low-cristobalite SiO₂(101) carrying 4.9 single silanol (≡Si–OH) sites per nm², etch step (*O)3Si(CH3) + H2O(g) → (*O)2Si(CH3)(OH) + *OH (H2O breaking the Si-O back bond), 1.63 nm² slab model | HSE06-D3(BJ)//r2SCAN+rVV10 with a ωB97M-V cluster correction (remark: not checked against measurements) | reactant adsorption energy (negative if bound) -0.70 eV